Computed values

| Compound | Theory | Remark | Result |
|---|---|---|---|
| La3Mg/a-SiO2 gate stack | r²SCAN with HSE06 band edges | a learned potential made the glass; doubtful | ΦBp 6.00 eV |
| BaIn/a-Al2O3 gate stack | r²SCAN with HSE06 band edges | a learned potential made the glass; doubtful | ΦBp 5.04 eV |
| Bi3Ru/a-HfO2 gate stack | r²SCAN with HSE06 band edges | a learned potential made the glass; doubtful | ΦBp 3.59 eV |
| RuY/a-ZrO2 gate stack | r²SCAN with HSE06 band edges | a learned potential made the glass; doubtful | ΦBp 4.36 eV |
| Lu3Ti/a-ZrO2 gate stack | r²SCAN with HSE06 band edges | a learned potential made the glass; doubtful | ΦBp 4.32 eV |
| a-Sr0.7Si0.3O1.3/4H-SiC heterojunction | r²SCAN with hybrid band edges | a learned potential made the glass | valence-edge offset (barrier for holes from 4H-SiC into Sr0.7Si0.3O1.3) 2.02 eV |
| Mg3Au on amorphous SiO2 | r²SCAN with HSE06 band edges | a learned potential made the glass; doubtful | ΦBp 5.89 eV |
| Ru3Ir/a-ZrO2 gate stack | r²SCAN with HSE06 band edges | a learned potential made the glass; doubtful | ΦBp 3.32 eV |
| PbTc/a-ZrO2 gate stack | r²SCAN with HSE06 band edges | a learned potential made the glass; doubtful | ΦBp 3.84 eV |
| Re3W/a-Al2O3 gate stack | r²SCAN with HSE06 band edges | a learned potential made the glass; doubtful | ΦBp 4.22 eV |
| a-Nd0.5Zn0.5O0.91N0.23/GaN heterojunction | r²SCAN with hybrid band edges | a learned potential made the glass; 4f levels left out | valence-edge offset (barrier for holes from GaN into Nd0.5Zn0.5O0.91N0.23) -0.506 eV |
| AuZr/a-ZrO2 gate stack | r²SCAN with HSE06 band edges | a learned potential made the glass; doubtful | ΦBp 4.19 eV |
| R-3m Bi2Se3(0001) with a Cmcm NbB(111) overlayer | r²SCAN+rVV10 with HSE06 band edges | this method failed a lab check: a barrier's change between two metals on one substrate | ΦBp 0.619 eV |
| La on amorphous ZrO2 | r²SCAN with HSE06 band edges | a learned potential made the glass; doubtful | ΦBp 4.34 eV |
| Ti3Mn on amorphous ZrO2 | r²SCAN with HSE06 band edges | a learned potential made the glass; doubtful | ΦBp 4.12 eV |
| Fe3Bi on amorphous Al2O3 | r²SCAN with HSE06 band edges | a learned potential made the glass; doubtful | ΦBp 3.95 eV |
| a-Al0.8Ho0.2O1.5/GaN heterojunction | r²SCAN with hybrid band edges | a learned potential made the glass; 4f levels left out | valence-edge offset (barrier for holes from GaN into Al0.8Ho0.2O1.5) 1.21 eV |
| LuZr on amorphous Al2O3 | r²SCAN with HSE06 band edges | a learned potential made the glass; doubtful | ΦBp 4.90 eV |
| a-Al0.7Si0.3ON0.43/GaN heterojunction | r²SCAN with hybrid band edges | a learned potential made the glass | valence-edge offset (barrier for holes from GaN into Al0.7Si0.3ON0.43) 0.187 eV |
| W3Al/a-ZrO2 gate stack | r²SCAN with HSE06 band edges | a learned potential made the glass; doubtful | ΦBp 3.94 eV |
| InLu/a-Al2O3 gate stack | r²SCAN with HSE06 band edges | a learned potential made the glass; doubtful | ΦBp 4.88 eV |
| CaZr/a-Al2O3 gate stack | r²SCAN with HSE06 band edges | a learned potential made the glass; doubtful | ΦBp 5.16 eV |
| a-P0.9Al0.1O2.4/GaN heterojunction | r²SCAN with hybrid band edges | a learned potential made the glass | valence-edge offset (barrier for holes from GaN into P0.9Al0.1O2.4) 1.03 eV |
| Zr3Sc on amorphous SiO2 | r²SCAN with HSE06 band edges | a learned potential made the glass; doubtful | ΦBp 5.64 eV |